Compound; Symmetry; System; Theory; Result
monoclinic NaOH; P21/m; -; GGA-PBEsol; "lattice constant a 3.409 Å; lattice constant b 3.379 Å; lattice constant c 5.665 Å"
ThRhGa; P31m; neutral Th on the Rh site (next to 3 Ga and 6 Th), 27-atom host supercell, chemical potentials taken from the elemental phases; r²SCAN; defect formation energy 4.63 eV
titanium monosilicide; Cmmm; (100) surface plane, thickness t = 7.2 Å; GGA-PBE; work function 3.86 eV
ordered In₀.₇₅Ga₀.₂₅Se₀.₇₅S₀.₂₅; P3m1; neutral native Ga interstitial, 32-atom host supercell, chemical potentials taken from the elemental phases; PET-OMAD-S+D3(BJ) (machine-learned potential); defect formation energy 1.09 eV